Simulation summary

substrate-free ZrO2 film with a thickness of 2 cation layers, cut parallel to the (010) plane of the polar Pca21 crystal, polar axis along c, 2 O per surface replaced by 2 F each, per 27 Å² cell | r2SCAN+rVV10 (remark: not checked against measurements; the film left that phase as it relaxed, and what it became depends on the search) | mean bond distance from surface F to its 2 nearest-neighbor cations 2.12 angstrom | average Bader charge of surface F_2c -0.75 e | mean bond distance from surface O to its 3 nearest-neighbor cations 2.08 angstrom | average Bader charge of surface O_3c -1.29 e